Calculated properties

* monoclinic Co1 Cu4 S7 Si2 in C2: DFT (PBEsol) (remark: not the ground state) bulk modulus 95 GPa
* Ta3Sn in Pm-3n, Ru substituting for Sn, 1 in 8: r2SCAN+D3(BJ)-ATM+SOC substitution energy -0.3 eV